compound; space group; system; theory; calculated band gap [eV]
CuIrNb2; Pmm2; lattice parameters set to Mo2IrCu values; r2SCAN+D3(BJ)-ATM; 0.0